First-principles data

[r²SCAN+rVV10] Pm-3m Ti3AlC(100) on Pnma Ca2Ge(100) (remark: this method failed a lab check: work of separation): interface separation energy = 1.58 J m⁻²